Calculated properties

V_N near the HfO$_{2}$/GaN(0001) interface, 0.9 Å into the GaN from interface 2, the N face, (000-1), of GaN against HfO2, total charge +2, reaction: H in the N vacancy → the vacancy + H on a nearby anion
functional: r2SCAN + harmonic transition-state theory
remark: one path at one site in one model; the products have a lower arrangement; only H's modes are counted; no tunnelling; not checked against measurements
KIE (k$_{H}$/k$_{D}$) of the reverse reaction at 125 °C: 5.0
KIE (k$_{H}$/k$_{D}$) of the reverse reaction at 400 °C: 2.6

zinc blende ZnS, Ir$_{\mathrm{Zn}}$ center
functional: r2SCAN with HSE06 band edges
remark: a charge may not be stable
minimum stable charge state: -2 e

cubic yttrium(III) oxide, interstitial Sb (Sb$_{\mathrm{i}}$) diffusion, path: the lowest for long-range travel, charge -1
functional: DFT (PBEsol)
remark: a rival form or path lies close; not checked against measurements
migration volume (positive if pressure raises the barrier): -1.2 Å^3
biaxial strain sensitivity of the activation energy for migration, (001) plane, tension positive, signed minimum over orientations: -127 meV/%
highest slope of migration energy vs. tensile biaxial strain in the (001) plane among hop orientations: 191 meV/%
smallest signed change in migration barrier per unit tensile strain over all orientations, uniaxial stress along [110]: -135 meV/%
upper limit over orientations of the slope of hopping barrier versus tensile strain, uniaxial loading along [110]: 161 meV/%

Al7BN8 in Cm, bismuth on the aluminum site, alloy with ordered site occupancy, 4b crystallographic site with 4 adjacent nitrogen atoms, 1.88 Å away on average
functional: DD-RSH-CAM
remark: spin-orbit coupling matters here, and is left out; a charge may not be stable; the carriers may be the host's own
(-1/-2) CTL above the VBM: 5.18 eV
(-1/-2) CTL below the CBM: 0.71 eV

α-quartz SiO2 in P3221, Al on Si's site next to N on O's site, in its lowest form at each charge
functional: r2SCAN meta-GGA
remark: depends on the cell's size; its two charges lie on unlike sites or axes; not checked against measurements
dε(+1/0)/dP, referenced to the VBM: 102 meV/GPa
d[E$_{C}$ − ε(+1/0)]/dP: -9 meV/GPa

amorphous Ga-Zn-O with Ga:Zn = 5:1, Ga atom (bonded to 4 O; to 5 O without the defect; 2.28 Å from the defect) at an O vacancy (charge +2; the missing O was bonded to 3 Ga and 1 Zn; nearest metals Ga at 1.9 Å, Ga at 2.3 Å, Zn at 2.5 Å, Ga at 2.8 Å and Ga at 3.0 Å)
functional: r2SCAN meta-GGA
remark: such values missed their lab check; a learned potential made the glass; includes a lasting rearrangement of the glass
⁷¹Ga quadrupole coupling constant (C_Q): -24.2 MHz
electric field gradient asymmetry parameter: 0.62

diffusion of subsurface F toward the stepped Rh(211) surface, weakest-bound F_ads of 4 per cell (5.6 atoms nm⁻²), starting 2.15–4.3 Å below the surface and ending in the first 2.15 Å below it, both at minimum-energy sites, coadsorbates staying on the surface
functional: BEEF-vdW on rescaled rev-vdW-DF2 geometries
remark: not checked against measurements; the saddle leads to a state with a displaced host atom; not the effective barrier, as the route passes a lower minimum that would trap the atom
E$_{TS}$ − E$_{IS}$ without zero-point energy: 0.20 eV

adsorbate-free monoclinic ZrO$_{2}$(001) surface, ordered monolayer of the amine C8H19N (R-NH2 → RNH2*, R = octyl), grafting density 3.73 molecules/nm², 1 per simulation cell
functional: rev-vdW-DF2
remark: this kind of calculation missed its lab check
monolayer height, measured from the uncoated surface's highest atom to the molecules' highest atom with H omitted: 7.7 Å

all-amorphous HfO$_{2}$-on-InGaZnO$_{4}$ stack, O atom (bonded to 1 Sn at 2.07 Å and 3 In at 2.11 to 2.35 Å; bonded to the added Sn; 3.3 Å into the amorphous InGaZnO4 from the interface) at Sn on Ga's site (charge +1; 3.3 Å into the amorphous InGaZnO4 from the interface) in a stack
functional: HSE06 hybrid DFT
remark: one small model of the interface; includes a wider rearrangement of the stack
oxygen partial atomic charge (IAO scheme, ground state): -0.83 e

(2×1)-reconstructed Ge(100) surface with each dimer atom capped by a single H, etch step (*Ge)2(*GeH)Ge• + CHF3(g) → (*Ge)2(*GeH)GeF + CHF2(g) (the dangling bond taking F from CHF3), 1.28 nm² supercell
functional: r2SCAN+rVV10
ZPE correction to the activation energy from the adsorbed state: -0.10 eV
zero-point energy difference, transition state minus isolated reactants: -0.09 eV
ZPE correction to the reactant adsorption energy: 0.01 eV
ΔZPE of reaction (isolated reactants to isolated products): -0.11 eV

amorphous Ga-Zn-O with Ga:Zn = 1:2, Ga atom (bonded to 4 O at 1.78 to 1.89 Å), pristine, quenched model 5
functional: r2SCAN meta-GGA
remark: such values missed their lab check; a learned potential made the glass
⁷¹Ga quadrupole coupling constant (C_Q): 25.8 MHz
electric field gradient asymmetry parameter: 0.84

interstitial Ir in organosilicate glass (SiCOH), CH3/Si = 1/3, averaged over the lowest-energy site in each cell
functional: r2SCAN meta-GGA
remark: not checked against measurements; the glass is a bond-switching model
(+1/0) CTL above the VBM: 2.52 eV
(0/-1) CTL above the VBM: 4.01 eV

transition state of the gas-phase abstraction Mo((CH3)3CN)2Cl2 + H → Mo((CH3)3CN)2Cl + HCl, along the doublet reaction coordinate
functional: ωB97X-D3(BJ)
Mo-Cl distance (breaking bond): 2.50 Å
Mayer bond order of the breaking Mo–Cl bond: 0.59
r(H–Cl) for the bond being formed: 1.67 Å
Mayer's bond order for the nascent hydrogen-chlorine bond: 0.39

thermal ALD of IrAl on Al/Ir-terminated IrAl(110) from IrCp(CO)2, then Al(CH3)2Cl, then H2, doses: 10 Pa for 2 s then 100 Pa for 10 s then 100 Pa for 10 s, with 5 s purges
functional: a mean-field microkinetic model on rev-vdW-DF2 (worse than guessing on published processes)
remark: this model missed its lab check; the window may not be saturated; the model has no sink for the precursor's carbon, so any that stays limits growth; saturation is unsure, as dense layers rebuild the surface; rests on which adsorbates are assumed to crowd each other; the precursor may go on decomposing, so the real window may end far lower; the film may be impure
ALD window lower temperature limit, 50–400 °C scan: 325 °C

hafnium zirconate (HfZrO$_{4}$) in Pc, #7, (N$_{\mathrm{O}}$–F$_{\mathrm{O}}$) defect complex, polar orthorhombic phase, Hf and Zr in alternate (001) planes, charge +1, spin 1/2, on the O site with 1 Hf and 2 Zr at a mean 2.11 Å and the O site with 2 Hf and 1 Zr at a mean 2.11 Å, about C1 symmetry, nucleus: Hf with 1 N at 2.11 Å and 6 O at 2.12 to 2.23 Å, 2.11 Å from the atom with the most spin
functional: DD-PBE0 on HSE06 geometries
remark: this charge is never the stable one; the isotropic part lacks core polarization
¹⁷⁷Hf Fermi contact hyperfine interaction: -24.4 MHz
¹⁷⁷Hf anisotropic hyperfine parameter b (A∥ = a + 2b): 0.65 MHz

α-Al2O3 in R-3c, Cl on O's site next to Hf on Al's site, charge +1, spin 1/2, about C1 symmetry, nucleus: Al with 5 O at 1.77 to 2.04 Å and 1 Cl at 2.13 Å, 4.06 Å from the atom with the most spin
functional: r2SCAN on HSE06 geometries
remark: the isotropic part lacks core polarization
isotropic component of the aluminum-27 hyperfine interaction: 55.8 MHz
axial part b of the aluminum-27 hyperfine interaction (A∥ = A$_{iso}$ + 2b): 2.63 MHz